Relaxed structures from a DFT study of pyridine adsorbed on bare α-Al2O3(1-102)

They can include metastable forms and reference structures, such as a clean host or a free molecule. Learned potentials proposed many of the starting structures, and made any amorphous part.

A slab (Al60C5H5NO90), relaxed in r2SCAN+rVV10 with the first 50 atoms held:
161
Lattice="10.7983 0 0 0.6738 11.2722 0 0 0 30" pbc="T T F"
O 1.942 0.214 5
O 6.597 0.615 5
O 8.556 2.468 5
O 2.412 2.869 5
O 4.371 4.723 5
O 9.026 5.123 5
O 10.985 6.977 5
O 4.841 7.378 5
O 6.8 9.231 5
O 0.657 9.632 5
Al 8.32 0.701 5.405
Al 1.066 1.7 5.405
Al 4.136 2.955 5.405
Al 7.68 3.955 5.405
Al 10.749 5.21 5.405
Al 3.495 6.209 5.405
Al 6.565 7.464 5.405
Al 10.109 8.464 5.405
Al 2.38 9.719 5.405
Al 5.924 10.718 5.405
O 10.227 0.906 5.92
O 4.373 1.151 5.92
O 6.042 3.16 5.92
O 10.987 3.405 5.92
O 1.858 5.415 5.92
O 6.802 5.66 5.92
O 8.472 7.669 5.92
O 2.618 7.914 5.92
O 4.287 9.924 5.92
O 9.231 10.169 5.92
Al 2.884 0.315 6.686
Al 6.163 1.457 6.686
Al 9.498 2.569 6.686
Al 1.978 3.712 6.686
Al 5.314 4.824 6.686
Al 8.592 5.966 6.686
Al 1.129 7.078 6.686
Al 4.408 8.221 6.686
Al 7.743 9.333 6.686
Al 11.021 10.475 6.686
O 7.975 1.323 7.135
O 1.775 1.754 7.135
O 3.791 3.577 7.135
O 8.389 4.008 7.135
O 10.404 5.831 7.135
O 4.204 6.263 7.135
O 6.22 8.086 7.135
O 10.818 8.517 7.135
O 2.035 10.34 7.135
O 6.633 10.772 7.135
O 5.487 1.726 8.411
O 10.094 2.152 8.411
O 1.302 3.981 8.411
O 5.91 4.407 8.412
O 7.914 6.235 8.413
O 1.725 6.661 8.413
O 3.733 8.486 8.412
O 8.338 8.915 8.413
O 10.345 10.742 8.411
O 4.154 11.169 8.411
Al 8.593 0.925 8.803
Al 1.105 2.053 8.803
Al 4.409 3.182 8.803
Al 7.718 4.308 8.804
Al 11.021 5.437 8.804
Al 3.537 6.567 8.807
Al 6.834 7.692 8.806
Al 10.148 8.815 8.803
Al 2.657 9.94 8.803
Al 5.962 11.068 8.804
O 7.096 0.094 9.497
O 1.235 0.346 9.495
O 2.912 2.351 9.496
O 7.848 2.599 9.498
O 9.524 4.605 9.497
O 3.665 4.855 9.497
O 5.341 6.861 9.505
O 10.276 7.109 9.498
O 1.157 9.112 9.496
O 6.09 9.363 9.503
Al 3.037 0.642 10.189
Al 6.351 1.765 10.188
Al 9.654 2.899 10.186
Al 2.169 4.025 10.187
Al 5.468 5.154 10.194
Al 8.777 6.282 10.191
Al 1.291 7.405 10.19
Al 4.599 8.53 10.217
Al 7.897 9.657 10.192
Al 11.215 10.784 10.188
O 4.849 0.547 10.578
O 9.461 0.969 10.581
O 0.664 2.801 10.581
O 5.275 3.223 10.582
O 7.279 5.053 10.583
O 1.089 5.478 10.582
O 3.097 7.309 10.588
O 7.694 7.735 10.589
O 9.709 9.563 10.579
O 3.517 9.989 10.581
O 2.365 0.948 11.854
O 6.971 1.366 11.86
O 8.983 3.194 11.859
O 2.785 3.625 11.858
O 4.8 5.447 11.864
O 9.401 5.876 11.858
O 0.609 7.7 11.856
O 5.194 8.144 11.902
O 7.228 9.964 11.858
O 1.036 10.382 11.858
Al 5.435 0.115 12.298
Al 8.785 1.238 12.301
Al 1.258 2.381 12.303
Al 4.597 3.49 12.303
Al 7.876 4.638 12.304
Al 0.415 5.742 12.306
Al 3.713 6.92 12.33
Al 6.991 8.008 12.322
Al 10.304 9.142 12.298
Al 2.86 10.233 12.314
O 10.57 1.545 13.07
O 4.725 1.79 13.074
O 6.391 3.797 13.071
O 0.533 4.042 13.073
O 2.205 6.051 13.079
O 7.149 6.297 13.075
O 8.826 8.308 13.059
O 2.945 8.539 13.083
O 4.63 10.577 13.056
O 9.58 10.81 13.067
Al 3.077 0.994 13.568
Al 6.626 1.994 13.574
Al 9.693 3.251 13.583
Al 2.444 4.249 13.579
Al 5.513 5.491 13.583
Al 9.051 6.51 13.576
Al 1.317 7.76 13.572
Al 7.953 10.008 13.571
Al 0.688 11.011 13.574
Al 4.853 8.772 13.781
O 6.394 0.224 14.007
O 8.346 2.081 13.997
O 2.205 2.481 13.996
O 4.166 4.319 13.999
O 8.82 4.738 13.996
O 10.775 6.59 13.998
O 4.639 6.957 14.019
O 6.628 8.843 14
O 11.243 9.247 14
O 2.404 11.102 13.993
H 5.614 10.929 15.525
N 4.29 9.352 15.609
H 3.005 7.776 15.851
C 4.801 10.489 16.104
C 3.321 8.723 16.277
C 4.32 11.055 17.271
C 2.782 9.231 17.447
H 4.075 0.708 17.634
H 1.983 8.7 17.945
C 3.281 10.426 17.944
H 2.87 10.858 18.848

A slab (Al60C5H5NO90), relaxed in r2SCAN+rVV10 with the first 50 atoms held:
161
Lattice="10.7983 0 0 0.6738 11.2722 0 0 0 30" pbc="T T F"
O 1.942 0.214 5
O 6.597 0.615 5
O 8.556 2.468 5
O 2.412 2.869 5
O 4.371 4.723 5
O 9.026 5.123 5
O 10.985 6.977 5
O 4.841 7.378 5
O 6.8 9.231 5
O 0.657 9.632 5
Al 8.32 0.701 5.405
Al 1.066 1.7 5.405
Al 4.136 2.955 5.405
Al 7.68 3.955 5.405
Al 10.749 5.21 5.405
Al 3.495 6.209 5.405
Al 6.565 7.464 5.405
Al 10.109 8.464 5.405
Al 2.38 9.719 5.405
Al 5.924 10.718 5.405
O 10.227 0.906 5.92
O 4.373 1.151 5.92
O 6.042 3.16 5.92
O 10.987 3.405 5.92
O 1.858 5.415 5.92
O 6.802 5.66 5.92
O 8.472 7.669 5.92
O 2.618 7.914 5.92
O 4.287 9.924 5.92
O 9.231 10.169 5.92
Al 2.884 0.315 6.686
Al 6.163 1.457 6.686
Al 9.498 2.569 6.686
Al 1.978 3.712 6.686
Al 5.314 4.824 6.686
Al 8.592 5.966 6.686
Al 1.129 7.078 6.686
Al 4.408 8.221 6.686
Al 7.743 9.333 6.686
Al 11.021 10.475 6.686
O 7.975 1.323 7.135
O 1.775 1.754 7.135
O 3.791 3.577 7.135
O 8.389 4.008 7.135
O 10.404 5.831 7.135
O 4.204 6.263 7.135
O 6.22 8.086 7.135
O 10.818 8.517 7.135
O 2.035 10.34 7.135
O 6.633 10.772 7.135
O 5.487 1.724 8.413
O 10.094 2.152 8.411
O 1.301 3.979 8.412
O 5.91 4.406 8.411
O 7.915 6.234 8.413
O 1.724 6.661 8.411
O 3.732 8.489 8.412
O 8.336 8.915 8.412
O 10.344 10.742 8.411
O 4.156 11.169 8.412
Al 8.592 0.925 8.804
Al 1.104 2.05 8.803
Al 4.409 3.181 8.803
Al 7.719 4.306 8.803
Al 11.02 5.436 8.803
Al 3.533 6.563 8.803
Al 6.841 7.696 8.807
Al 10.142 8.817 8.803
Al 2.654 9.945 8.804
Al 5.966 11.068 8.806
O 7.098 0.093 9.503
O 1.235 0.344 9.497
O 2.912 2.35 9.498
O 7.846 2.599 9.498
O 9.524 4.604 9.498
O 3.663 4.855 9.496
O 5.34 6.861 9.496
O 10.275 7.108 9.497
O 1.156 9.114 9.495
O 6.094 9.364 9.505
Al 3.046 0.642 10.191
Al 6.349 1.765 10.193
Al 9.651 2.896 10.189
Al 2.166 4.023 10.185
Al 5.469 5.154 10.186
Al 8.777 6.28 10.19
Al 1.28 7.41 10.189
Al 4.598 8.531 10.192
Al 7.896 9.663 10.216
Al 11.211 10.783 10.19
O 4.856 0.538 10.589
O 9.461 0.971 10.579
O 0.663 2.799 10.582
O 5.273 3.225 10.579
O 7.277 5.053 10.582
O 1.088 5.479 10.58
O 3.09 7.308 10.581
O 7.703 7.735 10.588
O 9.709 9.562 10.582
O 3.519 9.988 10.581
O 2.367 0.943 11.857
O 6.974 1.374 11.859
O 8.976 3.193 11.862
O 2.781 3.628 11.857
O 4.795 5.448 11.855
O 9.4 5.87 11.857
O 0.604 7.705 11.859
O 5.211 8.133 11.861
O 7.246 9.947 11.901
O 1.037 10.389 11.855
Al 5.469 0.101 12.322
Al 8.777 1.223 12.3
Al 1.259 2.381 12.305
Al 4.592 3.492 12.3
Al 7.868 4.638 12.304
Al 0.415 5.744 12.302
Al 3.687 6.887 12.301
Al 7.038 8.037 12.328
Al 10.274 9.148 12.315
Al 2.843 10.256 12.303
O 10.568 1.552 13.077
O 4.71 1.798 13.061
O 6.385 3.802 13.07
O 0.532 4.045 13.072
O 2.198 6.052 13.066
O 7.143 6.3 13.078
O 8.813 8.285 13.081
O 2.957 8.553 13.07
O 4.627 10.562 13.073
O 9.588 10.815 13.059
Al 3.085 0.998 13.577
Al 6.611 2.003 13.573
Al 9.692 3.25 13.575
Al 2.439 4.25 13.582
Al 5.505 5.508 13.577
Al 9.058 6.499 13.572
Al 1.32 7.761 13.576
Al 4.853 8.752 13.581
Al 0.684 11.01 13.569
Al 7.957 10.008 13.779
O 6.365 0.256 14
O 8.341 2.081 14.01
O 2.203 2.483 13.996
O 4.161 4.337 13.994
O 8.818 4.734 14
O 10.778 6.585 14.001
O 4.617 6.983 13.995
O 6.558 8.831 14.016
O 11.249 9.244 13.995
O 2.405 11.104 13.995
H 8.7 0.521 15.553
N 8.725 9.839 15.615
H 8.043 7.921 15.836
C 9.408 10.87 16.133
C 8.671 8.685 16.284
C 10.097 10.759 17.328
C 9.338 8.495 17.48
H 9.973 0.336 17.71
H 9.281 7.537 17.981
C 10.076 9.546 18.004
H 10.625 9.424 18.93

A slab (Al60C5H5NO90), relaxed in r2SCAN+rVV10 with the first 50 atoms held:
161
Lattice="10.7983 0 0 0.6738 11.2722 0 0 0 30" pbc="T T F"
O 1.942 0.214 5
O 6.597 0.615 5
O 8.556 2.468 5
O 2.412 2.869 5
O 4.371 4.723 5
O 9.026 5.123 5
O 10.985 6.977 5
O 4.841 7.378 5
O 6.8 9.231 5
O 0.657 9.632 5
Al 8.32 0.701 5.405
Al 1.066 1.7 5.405
Al 4.136 2.955 5.405
Al 7.68 3.955 5.405
Al 10.749 5.21 5.405
Al 3.495 6.209 5.405
Al 6.565 7.464 5.405
Al 10.109 8.464 5.405
Al 2.38 9.719 5.405
Al 5.924 10.718 5.405
O 10.227 0.906 5.92
O 4.373 1.151 5.92
O 6.042 3.16 5.92
O 10.987 3.405 5.92
O 1.858 5.415 5.92
O 6.802 5.66 5.92
O 8.472 7.669 5.92
O 2.618 7.914 5.92
O 4.287 9.924 5.92
O 9.231 10.169 5.92
Al 2.884 0.315 6.686
Al 6.163 1.457 6.686
Al 9.498 2.569 6.686
Al 1.978 3.712 6.686
Al 5.314 4.824 6.686
Al 8.592 5.966 6.686
Al 1.129 7.078 6.686
Al 4.408 8.221 6.686
Al 7.743 9.333 6.686
Al 11.021 10.475 6.686
O 7.975 1.323 7.135
O 1.775 1.754 7.135
O 3.791 3.577 7.135
O 8.389 4.008 7.135
O 10.404 5.831 7.135
O 4.204 6.263 7.135
O 6.22 8.086 7.135
O 10.818 8.517 7.135
O 2.035 10.34 7.135
O 6.633 10.772 7.135
O 5.486 1.726 8.413
O 10.093 2.152 8.411
O 1.302 3.98 8.412
O 5.908 4.406 8.412
O 7.915 6.233 8.411
O 1.727 6.66 8.412
O 3.732 8.487 8.413
O 8.338 8.915 8.411
O 10.344 10.743 8.412
O 4.154 11.17 8.411
Al 8.59 0.927 8.803
Al 1.104 2.055 8.803
Al 4.412 3.188 8.807
Al 7.713 4.308 8.803
Al 11.023 5.436 8.804
Al 3.538 6.558 8.806
Al 6.836 7.688 8.804
Al 10.147 8.813 8.804
Al 2.654 9.944 8.803
Al 5.964 11.069 8.804
O 7.094 0.095 9.498
O 1.234 0.347 9.495
O 2.912 2.353 9.496
O 7.846 2.6 9.497
O 9.525 4.605 9.496
O 3.666 4.855 9.505
O 5.342 6.856 9.501
O 10.278 7.108 9.496
O 1.157 9.113 9.497
O 6.091 9.361 9.498
Al 3.04 0.646 10.185
Al 6.347 1.773 10.19
Al 9.649 2.9 10.188
Al 2.169 4.023 10.192
Al 5.468 5.154 10.217
Al 8.782 6.275 10.19
Al 1.292 7.405 10.19
Al 4.593 8.526 10.192
Al 7.896 9.658 10.19
Al 11.208 10.786 10.185
O 4.848 0.544 10.58
O 9.456 0.97 10.58
O 0.661 2.799 10.581
O 5.277 3.228 10.591
O 7.281 5.053 10.583
O 1.089 5.479 10.581
O 3.101 7.299 10.589
O 7.705 7.733 10.581
O 9.706 9.563 10.582
O 3.517 9.988 10.579
O 2.366 0.94 11.854
O 6.97 1.365 11.857
O 8.97 3.195 11.858
O 2.782 3.626 11.86
O 4.824 5.436 11.9
O 9.405 5.881 11.856
O 0.612 7.708 11.855
O 5.218 8.132 11.856
O 7.222 9.957 11.86
O 1.024 10.394 11.857
Al 5.438 0.125 12.3
Al 8.78 1.233 12.301
Al 1.261 2.38 12.299
Al 4.609 3.538 12.333
Al 7.849 4.643 12.312
Al 0.413 5.749 12.303
Al 3.719 6.855 12.32
Al 7.022 7.983 12.306
Al 10.301 9.146 12.304
Al 2.836 10.257 12.299
O 10.564 1.547 13.067
O 4.715 1.795 13.073
O 6.39 3.784 13.103
O 0.53 4.045 13.066
O 2.198 6.054 13.071
O 7.165 6.302 13.07
O 8.813 8.317 13.074
O 2.958 8.563 13.061
O 4.628 10.568 13.065
O 9.572 10.81 13.075
Al 3.078 1.002 13.577
Al 6.614 1.984 13.571
Al 9.697 3.249 13.565
Al 2.425 4.245 13.581
Al 9.052 6.508 13.573
Al 1.331 7.762 13.573
Al 4.856 8.768 13.561
Al 7.931 10.007 13.579
Al 0.683 11.013 13.582
Al 5.548 5.492 13.807
O 6.385 0.223 13.996
O 8.342 2.085 14.008
O 2.187 2.476 13.992
O 4.129 4.329 14.014
O 8.832 4.734 13.994
O 10.774 6.597 13.993
O 4.608 7.014 13.998
O 6.58 8.842 14.002
O 11.248 9.247 13.993
O 2.405 11.103 13.993
H 7.324 3.656 15.466
N 6.23 5.39 15.714
H 5.243 7.137 16.12
C 6.984 4.386 16.187
C 5.851 6.36 16.562
C 7.37 4.31 17.514
H 7.977 3.477 17.841
C 6.21 6.36 17.898
C 6.979 5.314 18.387
H 5.885 7.17 18.537
H 7.273 5.285 19.429
